Simulation summary

formula; case; functional; remark; result
aminated m-HfO2(001) with 3.8 bridging NH2/nm² and 3.8 bridging OH/nm²; "O atom (bonded to Ru; one of 3 alike) of intact adsorbed RuO4, coverage 0.95 per nm²"; PBEsol ΔSCF on r2SCAN+rVV10 geometries; "not checked against measurements; the surface is metastable, as it has a lower form; less sure, as electrons probably drifted into a level that the hole pulls down"; O 1s core-level shift (CLS) from the line of O bound to Ru in gas-phase RuO4 -3.00 eV
a-InGaZnO (In:Ga:Zn = 2:1:1); "O atom (neighbours In at 2.07 Å (which has 7 O), In at 2.11 Å (5 O), In at 2.11 Å (5 O); 2.39 Å from the defect) at an O vacancy holding one H (charge -1; as H on metal; the missing O was bonded to 1 In, 2 Ga and 1 Zn; nearest metals Ga at 1.6 Å, Ga at 1.6 Å, Zn at 2.1 Å, In at 2.1 Å and In at 3.7 Å)"; r2SCAN; "not checked against measurements; a learned potential made the glass; it may ionize in a larger cell; metals trap two of the electrons, and in HSE06 such forms are almost never as stable as charge +1; without the cell's charged background, about 0.2 eV higher per unit of positive charge; with the core hole its sign may differ"; "initial-state ΔBE(O 1s) vs. the O mean in the defect-free film -0.25 eV; initial-state contribution to the O 1s binding energy shift, referenced to the same atom with no defect present -0.51 eV"
o-Hf0.5Zr0.5O2(100) on a-SiO2; "Hf atom (bonded to 6 O at 2.08 to 2.19 Å; 2.2 Å from the defect's centre; 3.5 Å into the orthorhombic Hf0.5Zr0.5O2 from the interface) at an O vacancy (charge +1; spin moment 1 μB; 4.5 Å into the orthorhombic Hf0.5Zr0.5O2 from the interface) in a stack"; r2SCAN ΔSCF on HSE06 geometries; "atoms' shifts narrowly missed their lab check; one small model of the interface; the alloy is an ordered stand-in; the mean of any spin-split line; includes a move of the unpaired electrons, which photoemission may not show; the frozen core made Hf's shifts 21% too large in test molecules"; ΔEB(Hf 4f) relative to the mean defect-free o-Hf0.5Zr0.5O2 line -0.01 eV
TaI5* on TaSi2(10-12) (Si-terminated) with 7.9 Cl per nm² pre-adsorbed; 1.53 nm² cell; RPBE//rev-vdW-DF2; "the same calculation in rev-vdW-DF2 missed its lab check on clean surfaces; the surface itself rearranges; the layer rearranges into a lower form than its reference; an adsorbed state may be short-lived; may include a further rebuilding of the surface"; binding energy to the surface (negative if bound) 0.41 eV
interstitial H near the HfO2/Si(001) interface; 0.8 Å into the amorphous HfO2 from interface 2, the lower (001) face of Si against HfO2, bonded to 1 O at charge +1, bonded to 2 Hf at charge -1; HISS; "one site in one model; one charge is only metastable; its rebonding leaves an atom further out short of a bond; the same calculation in HSE06 missed its lab check"; Et − Ev (+1/0), Si 2.32 eV
Si3H8* dissociation to SiH3SiH2SiH2* and H* on the Ni/Si-terminated NiSi(111) surface at a preadsorbed CO coverage of 8.6 nm⁻²; 1.16 nm² cell; optB88-vdW//rev-vdW-DF2; "the same calculation in rev-vdW-DF2 missed its lab check on clean surfaces' barriers; the surface itself rearranges; the layer rearranges into a higher form than its reference, and a lower one may exist; the saddle is mainly another motion than the bond's breaking; it binds differently on the clean surface"; ETS(covered) − ETS(clean), both relative to the gas phase 1.09 eV
a-InGaZnO (In:Ga:Zn = 3:1:2); "In atom (bonded to 6 O; 3.78 Å from the defect) at two interstitial H from a split H2 (charge 0; as one H on metal and a hydroxyl; the metals nearest to either H are Zn at 1.6 Å, Zn at 1.9 Å, Ga at 2.3 Å, Zn at 2.5 Å and In at 2.7 Å)"; r2SCAN; "not checked against measurements; a learned potential made the glass; includes a lasting rearrangement of the glass; with the core hole its sign may differ"; "initial-state ΔBE(In 1s) vs. the In mean in the defect-free film -0.25 eV; initial-state contribution to the In 1s binding energy shift, referenced to the same atom with no defect present -0.32 eV"
cubic yttrium(III) oxide; Hf_Y-N_O associate, charge +1, spin 1/2, on the Y site with 6 O at a mean 2.28 Å, about C1 symmetry, nucleus: O with 1 Hf at 2.11 Å and 3 Y at 2.36 to 2.38 Å, 2.77 Å from the atom with the most spin; r2SCAN on HSE06 geometries; in a test radical the isotropic part was over 25% off the all-electron value; "isotropic part of the ¹⁷O hyperfine tensor -21.0 MHz; electron–nuclear dipolar coupling constant T for ¹⁷O (A∥ = A_iso + 2T) -9.67 MHz"